vanadium monoxide (VO) [#59]
functional: r2SCAN+U
density: 5.55 g/cm3
experimental value: VO (rock-salt, Fm-3m): density = 5.758 g/cm³ (287 K)

ThMgCu4 [F-43m]
functional: r2SCAN meta-GGA
density: 8.75 g/cm3
atomisation energy per atom: 4.02 eV/atom
density of states at the Fermi energy: 0.304 per eV per atom

Sc10C3O8 [#2]
functional: r2SCAN meta-GGA
density: 4.08 g/cm3
energy above the lowest-energy combination of other phases: 28 meV per atom
atomisation energy per atom: 6.85 eV/atom
density of states at the Fermi energy: 0.16 per eV per atom

LiAlB8 [#31]
functional: r2SCAN meta-GGA
density: 2.38 g/cm3
energy above the lowest-energy combination of other phases: 73 meV per atom
atomisation energy per atom: 5.57 eV/atom
density of states at the Fermi energy: 0.01 per eV per atom

Rb11Na6MoBi5Cl [P31m]
functional: r2SCAN+rVV10
density: 3.59 g/cm3
energy above the lowest-energy combination of other phases: 248 meV per atom
atomisation energy per atom: 1.86 eV/atom

Ca5Pt3 [#193]
functional: r2SCAN meta-GGA
density: 6.54 g/cm3
energy above the lowest-energy combination of other phases: 21 meV per atom
atomisation energy per atom: 4.29 eV/atom
density of states at the Fermi energy: 0.27 per eV per atom

TlIn2F7 [Imm2]
functional: r2SCAN+rVV10
density: 6.39 g/cm3
energy above the lowest-energy combination of other phases: -6 meV per atom
atomisation energy per atom: 4.08 eV/atom

Ta2MoS6 [P63/mcm]
functional: r2SCAN meta-GGA
density: 6.03 g/cm3
energy above the lowest-energy combination of other phases: 17 meV per atom
atomisation energy per atom: 5.47 eV/atom
density of states at the Fermi energy: 0.42 per eV per atom

KTaN2 [P4/nmm]
functional: r2SCAN+rVV10
density: 6.15 g/cm3
energy above the lowest-energy combination of other phases: 91 meV per atom
atomisation energy per atom: 5.76 eV/atom

LuWO4Cl [#2]
functional: r2SCAN meta-GGA
density: 6.46 g/cm3
energy above the lowest-energy combination of other phases: -19 meV per atom
atomisation energy per atom: 6.37 eV/atom

Ti5TaC2N4 [#65]
functional: r2SCAN meta-GGA
density: 7.00 g/cm3
energy above the lowest-energy combination of other phases: 24 meV per atom
atomisation energy per atom: 7.06 eV/atom
density of states at the Fermi energy: 0.33 per eV per atom

Hf2InN [#194]
functional: r2SCAN meta-GGA
density: 12.05 g/cm3
energy above the lowest-energy combination of other phases: -27 meV per atom
atomisation energy per atom: 6.11 eV/atom
density of states at the Fermi energy: 0.36 per eV per atom

AgAsSe [#62]
functional: r2SCAN+rVV10
density: 5.78 g/cm3
energy above the lowest-energy combination of other phases: 48 meV per atom
atomisation energy per atom: 3.04 eV/atom

Hf11Al3B16 [#164]
functional: r2SCAN meta-GGA
density: 10.31 g/cm3
energy above the lowest-energy combination of other phases: 48 meV per atom
atomisation energy per atom: 6.90 eV/atom
density of states at the Fermi energy: 0.16 per eV per atom

Ta4Ni2Rh7Pt7 [P4/mmm]
functional: r2SCAN meta-GGA
density: 16.76 g/cm3
energy above the lowest-energy combination of other phases: 45 meV per atom
atomisation energy per atom: 6.51 eV/atom
density of states at the Fermi energy: 0.77 per eV per atom

Tl3VO4 [P63]
functional: r2SCAN meta-GGA
density: 7.02 g/cm3
energy above the lowest-energy combination of other phases: -42 meV per atom
atomisation energy per atom: 4.47 eV/atom

Hf5As2N4 [R-3m]
functional: r2SCAN meta-GGA
density: 11.07 g/cm3
energy above the lowest-energy combination of other phases: 166 meV per atom
atomisation energy per atom: 6.61 eV/atom
density of states at the Fermi energy: 0.23 per eV per atom

Sr7HgTe7 [#129]
functional: r2SCAN meta-GGA
density: 5.09 g/cm3
energy above the lowest-energy combination of other phases: 26 meV per atom
atomisation energy per atom: 3.80 eV/atom

Hg20BeS21 [P3]
functional: HSEsol
density: 7.62 g/cm3
energy above the lowest-energy combination of other phases: 12 meV per atom

Zr2Co2Ga3Al7 [#35]
functional: r2SCAN meta-GGA
density: 5.23 g/cm3
energy above the lowest-energy combination of other phases: 14 meV per atom
atomisation energy per atom: 4.38 eV/atom
density of states at the Fermi energy: 0.28 per eV per atom

Tl4WTeO12 [#150]
functional: r2SCAN+rVV10
density: 9.22 g/cm3
energy above the lowest-energy combination of other phases: 30 meV per atom
atomisation energy per atom: 4.28 eV/atom

Y6Zr3N8F2 [#166]
functional: r2SCAN+rVV10
density: 6.13 g/cm3
energy above the lowest-energy combination of other phases: 39 meV per atom
atomisation energy per atom: 6.76 eV/atom
density of states at the Fermi energy: 0.21 per eV per atom

V2W10O33 [#2]
functional: HSE06 hybrid DFT
density: 6.68 g/cm3
energy above the lowest-energy combination of other phases: 52 meV per atom

LaY2Co [#62]
functional: r2SCAN meta-GGA
density: 5.70 g/cm3
energy above the lowest-energy combination of other phases: 13 meV per atom
atomisation energy per atom: 4.27 eV/atom
density of states at the Fermi energy: 0.72 per eV per atom

Cs2SnSeS2 [#12]
functional: r2SCAN+rVV10
density: 3.98 g/cm3
energy above the lowest-energy combination of other phases: 10 meV per atom
atomisation energy per atom: 3.45 eV/atom

Sc2Ni2SnTe [#122]
functional: r2SCAN+rVV10
density: 6.73 g/cm3
energy above the lowest-energy combination of other phases: -43 meV per atom
atomisation energy per atom: 4.93 eV/atom

CsSc2ZrTe2 [#123]
functional: r2SCAN meta-GGA
density: 5.36 g/cm3
energy above the lowest-energy combination of other phases: 25 meV per atom
atomisation energy per atom: 4.14 eV/atom

CaMg15SnSi7O32 [#8]
functional: r2SCAN0
density: 3.76 g/cm3
energy above the lowest-energy combination of other phases: 112 meV per atom

Mg11Zn4TiS16 [#1]
functional: r2SCAN meta-GGA
density: 2.58 g/cm3
energy above the lowest-energy combination of other phases: 68 meV per atom
atomisation energy per atom: 3.83 eV/atom

KNaB2Te2O10 [Pna21]
functional: r2SCAN meta-GGA
density: 4.40 g/cm3
energy above the lowest-energy combination of other phases: -7 meV per atom
atomisation energy per atom: 4.73 eV/atom

CePd3S4 [#223]
functional: r2SCAN meta-GGA
density: 6.41 g/cm3
energy above the lowest-energy combination of other phases: -51 meV per atom
atomisation energy per atom: 4.62 eV/atom
density of states at the Fermi energy: 0.48 per eV per atom

SnSi2S6 [Fdd2]
functional: r2SCAN+rVV10
density: 2.70 g/cm3
energy above the lowest-energy combination of other phases: 35 meV per atom
atomisation energy per atom: 4.15 eV/atom